Calculated properties

With HSE, we obtain for AlMgLa3SrO8 (Amm2, no. 38) a net magnetic moment of 0.00 μB per atom.
Calculations on BeLiN (P21/c, no. 14) with r²SCAN yield a net magnetic moment of 0.00 μB per atom.
Calculations on V5As3 (P63/mcm, no. 193) with r²SCAN (remark: the magnetic order is undecided) yield a net magnetic moment of 0.00 μB per atom.
Calculations on magnesium fluorotitanate (R-3, no. 148) with SCAN yield a net magnetic moment of 0.00 μB per atom.